Simulation summary

When Se substituting for Nb in Sr2AlNbO6 in Fm-3m (1 in 4) is calculated with PBEsol, the net spin moment of the cell is 1 μB and the largest spin moment on one atom is 0.176 μB.
We ran AM05 on a Ti substitutional on In (TiIn) (site 2 of 5) in GaIn5As2Sb4 in Cm (substitution level 1/15) (remark: doubtful: the moment doesn't fit the electron count, so bands are partly filled on this k-mesh) and found that its net spin moment of the cell is 0.834 μB and its largest spin moment on one atom is 0.766 μB.
When a Pt substitutional on Co (PtCo) in Al11Co in P-3m1 (substitution level 1/4) is calculated with PBEsol (remark: doubtful), the net spin moment of the cell is 1.453 μB.
We ran mBJ on a Mo substitutional on Ti (MoTi) in lithium niobate-type TiMgO3 (substitution level 1/8) and found that its net spin moment of the cell is 2 μB and its largest spin moment on one atom is 1.600 μB.
We ran HISS on Mn6Co6WGe5 in P-62m (far pair) (remark: doubtful: the cell, or its vacuum, may be too small for this result) and found that its net spin moment of the cell is 54.52 μB.
When a P substitutional on O (PO) in a sheet of HPbOI (25% P doping) is calculated with PBEsol (remark: doubtful), the net spin moment of the cell is 0.162 μB and the largest spin moment on one atom is 0.032 μB.
We ran r2SCAN on a S substitutional on Br (SBr) (site 1 of 3) in GaNaBr4 in Pnma (substitution level 1/16) and found that its net spin moment of the cell is 1 μB and its largest spin moment on one atom is 0.597 μB.
We ran r2SCAN on a Sr substitutional on Na (SrNa) (site 1 of 3) in UNa2F6 in P-3 (substitution level 1/8) and found that its net spin moment of the cell is 9 μB and its largest spin moment on one atom is 1.950 μB.
We ran HISS on Nb substituting for Ga in delafossite CuGaO2 in R-3m (14.3% Nb) (remark: doubtful) and found that its net spin moment of the cell is 2 μB.
When N substituting for O (site 1 of 7) in ThTa2O7 in C2/m (1 in 28) is calculated with r2SCAN, the net spin moment of the cell is 1 μB and the largest spin moment on one atom is 0.659 μB.
When a F substitutional on O (FO) (next to 1 Mo and 2 Ni) in wolframite-type MoNiO4 in P2/c (substitution level 1/16) is calculated with r2SCAN+rVV10 (remark: not the ground state), the net spin moment of the cell is 7 μB and the largest spin moment on one atom is 1.623 μB.
When a Co substitutional on Ru (CoRu) in Ir3Ru in I4/mmm (substitution level 1/8) is calculated with r2SCAN+rVV10 (remark: doubtful), the net spin moment of the cell is 2.523 μB.
We ran r2SCAN+rVV10 on a Zn substitutional on W (ZnW) in monoclinic wolframite-type WCuO4 in P2/c (substitution level 1/4) (remark: not the ground state) and found that its net spin moment of the cell is 2 μB and its largest spin moment on one atom is 0.983 μB.
We ran r2SCAN on a neutral Zn monovacancy (VZn) in ZnCdMgSe3 in P3m1 (54-atom supercell) (remark: doubtful: the moment doesn't fit the electron count, so bands are partly filled on this k-mesh) and found that its net spin moment of the cell is 1.209 μB and its largest spin moment on one atom is 0.184 μB.
When a vanadium substitutional on Mo in MoMgF6 in P-31c (substitution level 1/6) is calculated with r2SCAN+rVV10, the net spin moment of the cell is 11 μB.
We ran HSE06 on La substituting for Sr in Sr2CoMoO6 in I4/m (1 in 6) (remark: not the ground state) and found that its net spin moment of the cell is 8 μB and its largest spin moment on one atom is 2.701 μB.
When a neutral K vacancy in RbKAgP in P21/m (32-atom cell) is calculated with r2SCAN, the net spin moment of the cell is 1 μB and the largest spin moment on one atom is 0.110 μB.
When an In substitutional on Mn (InMn) (6-fold site) in SnHfMn2O6 in R3 (substitution level 1/8) is calculated with mBJ, the net spin moment of the cell is 5.926 μB and the largest spin moment on one atom is 4.505 μB.
We ran PBEsol on a Mn substitutional on Ti (MnTi) (3-fold site) in Ti3Hf2N4 in P-3m1 (substitution level 1/12) (remark: doubtful) and found that its net spin moment of the cell is 1.629 μB.
We ran PBEsol on a Si substitutional on As (SiAs) in MgCaK2As2 in P-4m2 (substitution level 1/8) and found that its net spin moment of the cell is 1 μB and its largest spin moment on one atom is 0.412 μB.
We ran r2SCAN on a Cd substitutional on Si (CdSi) in C40 CrSi2 (16.7% Cd doping) and found that its net spin moment of the cell is 2 μB and its largest spin moment on one atom is 1.789 μB.
When a neutral Bi monovacancy (VBi) in Bi2CaO6 in P42/mnm (36-atom supercell) is calculated with r2SCAN+rVV10, the net spin moment of the cell is 5 μB and the largest spin moment on one atom is 0.878 μB.
When an Au substitutional on Mg (AuMg) in TiMgF6 in Fm-3m (substitution level 1/8) is calculated with r2SCAN+D3(BJ)-ATM, the net spin moment of the cell is 1 μB and the largest spin moment on one atom is 0.658 μB.
When a neutral lattice vacancy (VP) (site 4 of 4) in P in Amm2 (24-atom supercell) is calculated with rVV10, the net spin moment of the cell is 1 μB and the largest spin moment on one atom is 0.263 μB.